Computed values

Compound, System, Functional, Remark, Length of the shortest adsorbate-to-surface Mo-Ni bond [Å], Length of the shortest adsorbate-to-surface C-Ni bond [Å], Length of the shortest adsorbate-to-surface C-Si bond [Å], Length of the shortest adsorbate-to-surface O-Si bond [Å], Largest-magnitude change in Mo-C bond length on adsorption (signed) [Å], Largest-magnitude change in C-O bond length on adsorption (signed) [Å]
"Mo(CO)6 on bare NiSi(010), Miller indices referred to the Pnma cell with b as the short axis", "coverage 0.89 per nm², intact", r²SCAN+rVV10, "the thin slab distorts; the surface is metastable, as it has a lower form; at best metastable, as a reacted form is lower in r2SCAN+rVV10; a bond of the surface opens", 2.80, 1.84, 1.83, 1.71, 0.227, 0.214